EuF2 (Fm-3m): calculated and measured properties

Electronic dielectric constant: calculated: HSEsol 2.48; B3LYP 2.4 | expt.: 2.42 (fluorite, 80 K)
Static dielectric constant: calculated: B3LYP 8.95; HSEsol 8.45 | expt.: 7.7 (298 K, at 1-300 kHz); 7.52 (fluorite, 4 K)
Shear modulus: calculated: PBE0 32.4 GPa; LDA 33.8 GPa; r2SCAN0 34.7 GPa; HSE06+D3 33.2 GPa; revPBE+D3 28.1 GPa; r2SCAN+D4 33.1 GPa; revPBE 26.9 GPa; GGA-PBEsol 31.4 GPa; HSE 32.2 GPa; vdW-DF2 28.3 GPa; BEEF-vdW 27.8 GPa; GGA-PBE 29 GPa; r²SCAN 33 GPa; BLYP 28.6 GPa | expt.: 30.79 GPa (fluorite, single crystal, 300 K, Hill average of single-crystal constants, ultrasonic pulse); 30.81 GPa (fluorite, 300 K, Hill average, ultrasonic pulse)